Compound; Case; Functional; Remark; Binding energy (positive if bound) relative to 2 free H atoms (Fermi level at the VBM of amorphous In2O3) [eV]; Binding energy (positive if bound) relative to 2 free H atoms (Fermi level at mid-gap of amorphous In2O3) [eV]; Binding energy (positive if bound) relative to 2 free H atoms (Fermi level at the CBM of amorphous In2O3) [eV]
an O vacancy with added 2 H near the interface of amorphous HfO2 on amorphous In2O3; 1.3 Å into the amorphous In2O3 from interface 1; r2SCAN meta-GGA; "one site in one model; a nearby site is lower; a lower state of another sort isn't counted; a lower structure may be missing; the passivant doesn't stay bonded at the defect; not checked against measurements"; 8.14; 7.02; 5.89